Computed values

Compound, Space group, System, Method, Remark, Result
AgCuIn4, Fmmm, "neutral silver self-interstitial, 24-atom supercell", DFT-r2SCAN, -, maximum host-atom displacement Δr_max 3.664 Å
Sr5Pd2Ag, Fmmm, -, optB88-vdW, -, D(E) averaged from about 0.4 eV below to about 0.4 eV above EF 0.609 states/eV per atom
SnO (tin monoxide), Pca2_1, "sheet, 2-layer-thick film", r²SCAN+rVV10, -, directionally averaged hole effective mass (harmonic mean) 2.251 mₑ
Cu2HgSiS2Te2, C2, "lead on the copper site, 1 out of 8", DFT-r2SCAN, doubtful, energy of substitution 0.8 eV
NaPrS2, Fddd, -, PBE0, -, net magnetization 0.5 μB per atom
HfZr2S3Se3, Cm, "sheet, 2 layers", rev-vdW-DF2, doubtful, ionization potential (IP) 5.9 eV
scandium aluminate perovskite, -, "barium on the scandium site, 1 out of 8", DFT-HSE06, -, computed maximum bandgap in the neighbourhood of the Fermi energy 5.226 eV; computed energy of the lowest unoccupied state relative to the highest occupied state 0.665 eV; total spin magnetic moment of the cell 1 μ_B; maximum local spin moment 0.279 μ_B
W3Mo2S7Se3, Cm, "sheet, 1 layer", r²SCAN+D3(BJ), doubtful, directionally averaged hole effective mass (harmonic mean) 0.482 mₑ
AgCu9, C2/m, "(010)-oriented surface, 3.6 Å thick film", DFT-r2SCAN, -, work function Φ 4.7 eV
La2Ni4InGa3, P-4m2, "neutral lanthanum on the gallium site (4-fold site), 30-atom supercell", DFT-PBEsol, -, D(E) averaged from about 0.4 eV below to about 0.4 eV above EF 0.743 states/eV per atom
NbMo3WAl, Cm, -, r²SCAN-L, -, D(E) averaged from about 0.4 eV below to about 0.4 eV above EF 0.717 states/eV per atom
Ca2PbBr6, -, sheet, DFT-PBEsol, -, ionization potential (IP) 7.0 eV
A15 Mo3Pt, Pm-3n, -, DFT-r2SCAN, -, D(E) averaged from about 0.4 eV below to about 0.4 eV above EF 0.973 states/eV per atom
NbSe5, -, "bromine on the selenium site (next to 1 Nb and 2 Se) in a sheet, 1 out of 30", DFT-HSE06, -, work function Φ 4.4 eV
Ca2BiO4, Fd-3m, "neutral oxygen vacancy defect, 56-atom supercell, elemental reference states", PBEsol+D3(BJ), doubtful: it includes the strain energy of another functional's geometry, formation energy 1.4 eV
Ni2AuZn, -, "(100) film, ~8 Å thick, indexed on the ordered crystal's axes", DFT-r2SCAN, "doubtful: the cells may be in different spin or electronic states, so their differences needn't come from the stated change", work function Φ 5.0 eV
FrY2F7, Cmmm, "sulfur on the fluorine site (site 2 of 3), 1 out of 21", r²SCAN+D3(BJ), -, energy of substitution 5.6 eV
CuSO4, P21/m, "sheet, 2 layers", HISS, not the ground state; doubtful, directionally averaged hole effective mass (harmonic mean) 2.245 mₑ
Sn4S3Se3Te2, Pm, -, DFT-r2SCAN, -, computed energy gap 0.0 eV
SrGeN2, I-42d, -, DFT-PBEsol, -, formation energy from the elements -0.7 eV/atom
LaY2In6, P6/mmm, "(10-10)-oriented surface, 7.4 Å thick film", DFT-r2SCAN, -, average nearest-neighbor distance 3.089 Å; slab thickness between the outermost nuclei 5.415 Å; smallest interatomic separation 2.877 Å
211 MAX phase Ta2AlC, -, "manganese on the aluminum site, dopant: Mn, 12.5%", DFT-r2SCAN, -, D(E) averaged from about 0.4 eV below to about 0.4 eV above EF 0.332 states/eV per atom; DOS spin polarization near EF -1.20 %; total spin magnetic moment of the cell 4.102 μ_B; maximum local spin moment 4.020 μ_B
Ti5Ga3, I4/mcm, "(101) surface, 11.1 Å film", MACE-MPA-0 (machine-learned potential), -, surface formation energy 1.7 J/m^2
Sc6Ge2PTe3, C2/m, "(010)-oriented surface, 11.8 Å thick film", DFT (LDA), doubtful: it includes the strain energy of another functional's geometry, surface formation energy 1.4 J/m^2
LaAuN, P4/nmm, "neutral gold vacancy defect, 24-atom supercell, elemental reference states", DFT-r2SCAN, -, formation energy 0.7 eV
SrTl3, Pm-3m, "(111)-oriented surface, 16.9 Å thick film", DFT-HSE06, "doubtful: the cells may differ in a second way, such as a distortion that only some of them made, so their differences needn't come from the stated change", D(E) averaged from about 0.2 eV below to about 0.2 eV above EF 0.563 states/eV per atom
RbGeVCl6, P312, "(11-20)-oriented surface, 9.8 Å thick film", HLE16, -, net magnetization 0.2 μB per atom
LaRh2CoB, P2/m, "Zn substituting for Co, 1 in 6", DFT-HSE06, doubtful: the cell isn't fully relaxed, D(E) averaged from about 0.4 eV below to about 0.4 eV above EF 0.289 states/eV per atom; DOS spin polarization near EF -15.07 %; total spin magnetic moment of the cell 7.916 μ_B; maximum local spin moment 1.840 μ_B
Sc3ZnO, Pm-3m, "neutral zinc vacancy defect, 40-atom supercell", DFT-PBEsol, -, D(E) averaged from about 0.4 eV below to about 0.4 eV above EF 0.666 states/eV per atom
In2Ga3N5, Cm, "neutral N interstitial, 30-atom cell", DFT-r2SCAN, -, total spin magnetic moment of the cell 1.038 μ_B; maximum local spin moment 0.450 μ_B
Zr3Co2Sn3, P-62m, -, DFT-r2SCAN, -, computed energy gap 0.0 eV
TiCu2Al, P4mm, "neutral aluminum vacancy defect (site 1 of 3), 48-atom supercell", SOGGA, -, D(E) averaged from about 0.4 eV below to about 0.4 eV above EF 0.494 states/eV per atom